When the rhombohedral Bi (0001) surface (R-3m, #166) (11.5 Å thick film) is calculated with GGA-PBE, the work function is 4.22 eV. Experiment gives Bi (R-3m) a work function of 4.4 eV (average of many determinations).

We ran GGA-PBE on an ultrathin sheet of TiSn2Se6 (R-3, #148) (N = 2 layers) and found that its work function is 5.77 eV.